| formula | symmetry | system | theory | remark | result |
|---|---|---|---|---|---|
| 4H-CSi | - | Au-on-Si substitution, 4H polytype, hexagonal Si site, charge state -1, 2 unpaired electrons, free-carrier scattering neglected, defect concentration 1×10²⁰ cm⁻³, T = 300 K, RTA | HSE06 (partly with r2SCAN force constants) + T-matrix and Boltzmann transport | the same calculation in r2SCAN missed its lab check on dopants that give free carriers; the defect's scattering is probably a little low; leaves out scattering by the defect's spin or reorientation; from a small supercell, whose images affect the defect strongly; the force constants are rough | phonon frequency at 50% cumulative lattice thermal conductivity 5.8 THz; phonon mean free path at 50% cumulative thermal conductivity 74 nm |
| w-AlN | - | Ge-on-Al substitution, BTE-RTA, T = 300 K, q = -1, n_def = 1e20 cm⁻³, carrier-phonon scattering not included | r2SCAN + T-matrix and Boltzmann transport | this method missed its lab check on dopants that give free carriers; the defect's scattering is probably a little low | phonon frequency at 50% cumulative lattice thermal conductivity 5.6 THz; phonon mean free path at 50% cumulative thermal conductivity 59 nm |
| C | Fd-3m | Cd on C's site, charge +1, 3 unpaired electrons, no free-carrier scattering, 1e20 defects/cm³, 300 K, relaxation-time approximation | r2SCAN + T-matrix and Boltzmann transport | this method missed its lab check on dopants that give free carriers; leaves out scattering by the defect's spin or reorientation | phonon frequency at 50% cumulative lattice thermal conductivity 12 THz; phonon mean free path at 50% cumulative thermal conductivity 170 nm |
| ZnInGaO4 | R3m | ordered model, 300 K, relaxation-time approximation | HSE06 (partly with r2SCAN force constants) + Boltzmann transport (3- and 4-phonon and isotope scattering) | the real, disordered material conducts heat much less well | phonon frequency at 10% cumulative lattice thermal conductivity 0.47 THz; phonon frequency at 50% cumulative lattice thermal conductivity 1.9 THz; phonon frequency at 90% cumulative lattice thermal conductivity 5.0 THz |
| MgO | Fm-3m | Ca-on-Mg substitution, BTE-RTA at 300 K, neutral defect density of 1e20 cm^-3 | HSE06 (partly with r2SCAN force constants) + T-matrix and Boltzmann transport | the same calculation in r2SCAN missed its lab check | phonon frequency at 50% cumulative lattice thermal conductivity 5.9 THz; phonon mean free path at 50% cumulative thermal conductivity 39 nm |